With r2SCAN on HSE06 geometries, we obtain for Va_{O}–C_{O} in ordered Hf0.5Zr0.5O2 (#7) (polar orthorhombic phase, Hf and Zr in alternate (001) planes, charge -1, spin 1/2, on the O site with 1 Hf and 2 Zr at a mean 2.11 Å and the O site with 2 Hf and 2 Zr at a mean 2.19 Å, about C1 symmetry, nucleus: O with 2 Zr at 2.06 to 2.13 Å and 1 Hf at 2.14 Å, 2.13 Å from the atom with the most spin) (remark: this charge is never the stable one; in a test radical the isotropic part was over 25% off the all-electron value) an a_iso(¹⁷O) of -8.20 MHz and an anisotropic ¹⁷O hyperfine coupling constant b (A∥ = a + 2b) of -3.09 MHz.
Calculations on Va_{O}–Si_{Hf} in monoclinic HfO2 (#14) (charge -1, spin 1/2, on the O site with 3 Hf at a mean 2.08 Å, about C1 symmetry, nucleus: O with 1 Si at 1.74 Å and 2 Hf at 2.09 to 2.13 Å, 1.74 Å from the atom with the most spin) with r2SCAN on HSE06 geometries (remark: in a test radical the isotropic part was over 25% off the all-electron value) yield an a_iso(¹⁷O) of -11.8 MHz and an anisotropic ¹⁷O hyperfine coupling constant b (A∥ = a + 2b) of -2.52 MHz.
Calculations on B_{Mg} in MgO (#225) (charge 0, spin 1/2, about C3v symmetry, nucleus: O with 5 Mg at 1.96 to 2.06 Å, 2.76 Å from the atom with the most spin, mean of 3 alike) with DD-PBE0 on HSE06 geometries yield an a_iso(¹⁷O) of -41.1 MHz, an anisotropic ¹⁷O hyperfine coupling constant b (A∥ = a + 2b) of -4.75 MHz, a quadrupolar coupling constant χ of oxygen-17 of 1.61 MHz and a Voronoi spin population of the atom of 0.041 electrons.
With DFT-HSE06, we obtain for H_{i}–C_{Si} in alpha-quartz SiO2 (charge 0, spin 1/2, about C1 symmetry, nucleus: O with 1 C at 1.38 Å and 1 Si at 1.65 Å, 1.38 Å from the atom with the most spin) (remark: this charge is never the stable one) an a_iso(¹⁷O) of -11.4 MHz, an anisotropic ¹⁷O hyperfine coupling constant b (A∥ = a + 2b) of -16.0 MHz, a quadrupolar coupling constant χ of oxygen-17 of -9.09 MHz, a η of 0.55, a Voronoi spin population of the atom of 0.083 electrons and an atomic s spin population ρs (PAW sphere) of 0.002 electrons.
Calculations on H_{i}–C_{Al} in alpha-Al2O3 (#167) (charge +1, spin 1/2, about C1 symmetry, nucleus: O with 4 Al at 1.84 to 1.97 Å, 2.55 Å from the atom with the most spin) with DD-PBE0 on HSE06 geometries (remark: this charge is never the stable one) yield an a_iso(¹⁷O) of -8.76 MHz, an anisotropic ¹⁷O hyperfine coupling constant b (A∥ = a + 2b) of -3.17 MHz, a quadrupolar coupling constant χ of oxygen-17 of 2.53 MHz and a Voronoi spin population of the atom of 0.019 electrons.
Calculations on Ga on Zn's site next to N on O's site in InGaZnO4 (P2/m) (Ga and Zn ordered in rows, charge +1, spin 1/2, on the O site with 2 Ga and 2 Zn at a mean 2.03 Å, about Cs symmetry, nucleus: O with 2 Ga at 1.91 Å and 1 Zn at 2.02 Å, 2.88 Å from the atom with the most spin) with PBEsol on HSE06 geometries yield an a_iso(¹⁷O) of -8.88 MHz, an anisotropic ¹⁷O hyperfine coupling constant b (A∥ = a + 2b) of -4.20 MHz, a quadrupolar coupling constant χ of oxygen-17 of 4.19 MHz and a Voronoi spin population of the atom of 0.024 electrons.
Calculations on Al_{Ti} in rutile TiO2 (#136) (charge 0, spin 1/2, about C1 symmetry, nucleus: O with 2 Ti at 1.92 to 1.94 Å and 1 Al at 1.94 Å, 2.7 Å from the atom with the most spin) with PBEsol on HSE06 geometries yield an a_iso(¹⁷O) of -3.02 MHz, an anisotropic ¹⁷O hyperfine coupling constant b (A∥ = a + 2b) of -5.40 MHz and a Voronoi spin population of the atom of 0.034 electrons.
With DFT-HSE06, we obtain for a vacancy of Ge in rutile GeO2 (P42/mnm) (charge -3, spin 1/2, about C1 symmetry, nucleus: O with 2 Ge at 1.77 Å, 2.78 Å from the atom with the most spin) an a_iso(¹⁷O) of -6.18 MHz, an anisotropic ¹⁷O hyperfine coupling constant b (A∥ = a + 2b) of -2.90 MHz, a quadrupolar coupling constant χ of oxygen-17 of -7.00 MHz, a η of 0.88, a Voronoi spin population of the atom of 0.015 electrons and an atomic s spin population ρs (PAW sphere) of 0.001 electrons.
Calculations on a vacancy of O in hexagonal La2O3 (P-3m1) (charge -1, spin 1/2, on the O site with 6 La at a mean 2.73 Å, about C3v symmetry, nucleus: O with 4 La at 2.31 to 2.42 Å, 2.42 Å from the atom with the most spin, mean of 3 alike) with DD-PBE0 on HSE06 geometries (remark: this charge is never the stable one; the defect's images may have set the spin's place) yield an a_iso(¹⁷O) of -2.21 MHz, an anisotropic ¹⁷O hyperfine coupling constant b (A∥ = a + 2b) of -3.49 MHz, a quadrupolar coupling constant χ of oxygen-17 of 1.07 MHz and a Voronoi spin population of the atom of 0.070 electrons.
With r2SCAN on HSE06 geometries, we obtain for P_{Si} in hafnon (HfSiO4) (charge -2, spin 1/2, about C1 symmetry, nucleus: O with 2 Hf at 1.93 to 2.01 Å, 2.62 Å from the atom with the most spin) (remark: this charge is never the stable one; in a test radical the isotropic part was over 25% off the all-electron value) an a_iso(¹⁷O) of -33.2 MHz and an anisotropic ¹⁷O hyperfine coupling constant b (A∥ = a + 2b) of -3.07 MHz.
With DFT-HSE06, we obtain for C on O's site in monoclinic ZrO2 (P21/c) (charge +1, spin 1/2, on the O site with 3 Zr at a mean 2.09 Å, about C1 symmetry, nucleus: O with 4 Zr at 2.12 to 2.30 Å, 2.6 Å from the atom with the most spin) (remark: this charge is never the stable one) an a_iso(¹⁷O) of -9.12 MHz, an anisotropic ¹⁷O hyperfine coupling constant b (A∥ = a + 2b) of -3.12 MHz, a Voronoi spin population of the atom of 0.023 electrons, an atomic s spin population ρs (PAW sphere) of 0.001 electrons and a net p-electron spin within the atom's projector augmented-wave sphere of 0.012 electrons.
With DD-PBE0 on HSE06 geometries, we obtain for As_{O} in β-Ga2O3 (#12) (charge +2, spin 1/2, on the O site with 3 Ga at a mean 1.91 Å, about C1 symmetry, nucleus: O with 3 Ga at 1.84 to 1.98 Å, 2.96 Å from the atom with the most spin) (remark: this charge is never the stable one) an a_iso(¹⁷O) of -39.7 MHz, an anisotropic ¹⁷O hyperfine coupling constant b (A∥ = a + 2b) of -9.96 MHz, a quadrupolar coupling constant χ of oxygen-17 of 5.57 MHz and a Voronoi spin population of the atom of 0.066 electrons.
With DD-PBE0 on HSE06 geometries, we obtain for Va_{Zn} in wurtzite ZnO (charge -1, spin 1/2, about Cs symmetry, nucleus: O with 3 Zn at 2.00 to 2.01 Å, with the most spin) an a_iso(¹⁷O) of -52.6 MHz, an anisotropic ¹⁷O hyperfine coupling constant b (A∥ = a + 2b) of -123 MHz, a quadrupolar coupling constant χ of oxygen-17 of -12.7 MHz and a Voronoi spin population of the atom of 0.833 electrons.